Simulation summary

Mg3HgSe4 in P-43m
functional: PBEsol
hole mass (harmonic mean over directions): 0.351 m_e
shear modulus (Hill average): 14.64 GPa
Young's modulus (Hill average): 39.90 GPa
elastic constant C11: 59.47 GPa
elastic constant C12: 43.03 GPa

ordered GaTe₀.₅Se₀.₅ in Pm, monoclinic
functional: LDA
hole mass (harmonic mean over directions): 0.159 m_e
shear modulus (Hill average): 17.06 GPa
Young's modulus (Hill average): 42.77 GPa
highest zone-centre vibration of the computed cell: 299.0 cm⁻¹
energy of mixing from GaSe and GaTe in the R3m structure: 14.07 meV/atom
Poisson's ratio (Hill average): 0.254

LiMgSb in P63mc
functional: r²SCAN
hole mass (harmonic mean over directions): 0.310 m_e

MgBe3P2N6 in P1
functional: LDA
hole mass (harmonic mean over directions): 2.490 m_e
energy of mixing from Mg2PN3 and Be2PN3 in the Cmc21 structure: 37.28 meV/atom

ordered NaGa₀.₅Al₀.₅O₂ in I-4, tetragonal
functional: TM
hole mass (harmonic mean over directions): 2.870 m_e

Na2Ca2SbBi in P4mm
functional: HSE06
remark: doubtful
hole mass (harmonic mean over directions): 1.081 m_e

BiSbSTeSe in Cm
functional: r2SCAN+D3(BJ)
hole mass (harmonic mean over directions): 0.458 m_e
highest zone-centre vibration of the computed cell: 235.7 cm⁻¹
energy of mixing from BiSbSTe2 and BiSbSSe2 in the Cm structure: -9.282 meV/atom

ordered Mg₀.₅Zn₀.₅RbF₃ in Fm-3m, cubic
functional: PBEsol
remark: doubtful
hole mass (harmonic mean over directions): 4.920 m_e

Cs₂PoCl₆ in Fm-3m, cubic
functional: PBEsol
hole mass (harmonic mean over directions): 2.227 m_e
shear modulus (Hill average): 5.84 GPa
Young's modulus (Hill average): 14.77 GPa
elastic constant C11: 16.81 GPa
elastic constant C12: 7.30 GPa
elastic constant C44: 6.70 GPa

AlB₂P₂As in Imm2, orthorhombic
functional: r²SCAN
hole mass (harmonic mean over directions): 0.274 m_e

Al₂InP₃ in Imm2, orthorhombic, on the lattice of InAl2As3
functional: PBEsol
hole mass (harmonic mean over directions): 0.256 m_e

ordered AlAs₀.₅Sb₀.₅ in P-4m2, tetragonal
functional: rSCAN
hole mass (harmonic mean over directions): 0.220 m_e